Ag$_2$W$_3$ (Fmmm), (0 1 0) face, 4.4 Å thick film by PBEsol => mean distance to the closest neighbouring atom 2.624 Å, vertical distance between the film's topmost and bottommost nuclei 2.429 Å, shortest interatomic distance d$_{min}$ 2.454 Å
BiNaAsBr (R3m), nanosheet, 1-layer-thick film by PBE+D3(BJ) => mean distance to the closest neighbouring atom 2.726 Å, height difference Δz between the highest and lowest atoms 4.805 Å, length of lattice vector a 4.206 Å
CuSe (Pmmn), nanosheet, 1-layer-thick film by PBE+D3(BJ) => mean distance to the closest neighbouring atom 2.414 Å, height difference Δz between the highest and lowest atoms 3.727 Å, length of lattice vector a 2.806 Å, lattice constant b 3.900 Å
Bi3SbS2Te4 (Cm), (010) surface, 6.3 Å film by LDA => mean distance to the closest neighbouring atom 2.730 Å, vertical distance between the film's topmost and bottommost nuclei 6.942 Å, shortest interatomic distance d$_{min}$ 2.359 Å
Al$_2$Mg (P$\bar{3}$m1), (11$\bar{2}$0) face, 4.4 Å thick film by LDA => mean distance to the closest neighbouring atom 2.813 Å, vertical distance between the film's topmost and bottommost nuclei 3.200 Å, shortest interatomic distance d$_{min}$ 2.703 Å
V$_3$Ta$_2$CN$_4$ (I4/mmm), (1 1 0) face, 6.3 Å thick film by PBEsol => mean distance to the closest neighbouring atom 2.008 Å, vertical distance between the film's topmost and bottommost nuclei 4.581 Å, shortest interatomic distance d$_{min}$ 1.907 Å
Mo$_2$NbTaSe$_8$, nanosheet by PBE => mean distance to the closest neighbouring atom 2.566 Å, height difference Δz between the highest and lowest atoms 3.361 Å, length of lattice vector a 6.813 Å, lattice constant b 11.81 Å, mean bond length at the Nb site for 6-fold coordination 2.597 Å, mean bond length at the Ta site for 6-fold coordination 2.589 Å
zinc-blende InAs (F-43m), (110) surface, 8.8 Å film by PBE => mean distance to the closest neighbouring atom 2.659 Å, vertical distance between the film's topmost and bottommost nuclei 7.117 Å, shortest interatomic distance d$_{min}$ 2.646 Å
GaLi$_2$PTe, (110)-oriented film, thickness t ≈ 10 Å (ordered-cell indices), Na substitution at the outermost Li sites by PBEsol => mean distance to the closest neighbouring atom 2.524 Å, height difference Δz between the highest and lowest atoms 9.627 Å, nearest-neighbour distance from a substitution site to the rest of the slab 2.598 Å
TiSiC$_2$ (P6$_3$mc), (10$\bar{1}$0) face, 5.5 Å thick film by PBE => mean distance to the closest neighbouring atom 1.862 Å, vertical distance between the film's topmost and bottommost nuclei 5.075 Å, shortest interatomic distance d$_{min}$ 1.810 Å
AuGe$_2$ (Fm$\bar{3}$m), (3 1 1) face, 7.5 Å thick film by PBEsol => mean distance to the closest neighbouring atom 2.592 Å, vertical distance between the film's topmost and bottommost nuclei 6.054 Å, shortest interatomic distance d$_{min}$ 2.492 Å
TiSc$_2$SiO$_7$ (Cm), (0 1 0) face, 13.1 Å thick film by PBE => mean distance to the closest neighbouring atom 1.786 Å, vertical distance between the film's topmost and bottommost nuclei 12.11 Å, shortest interatomic distance d$_{min}$ 1.632 Å